DFT results

## Cu₇Bi₈S₁₅ (#6)
DFT-r2SCAN results
density ρ: 6.17 g/cc
energy above the convex hull of competing phases: 51 meV atom⁻¹
energy of cohesion: 3.30 eV per atom
electronic density of states at the Fermi level N(EF): 0.15 per eV per atom

## K4Zn4H6Te3 (Cmc21), neutral Zn vacancy
r2SCAN+rVV10 results
change in net spin moment caused by a single vacancy: 0.00 μB

## Bi₄K₅SbSe₂S₈ (#166)
r2SCAN+rVV10 results
density ρ: 4.79 g/cc
energy of cohesion: 3.30 eV per atom

## GaZn₇CdLiSe₂S₈ (#4)
G0W0 from r2SCAN results
computed Eg^G₀W₀: 2.77 eV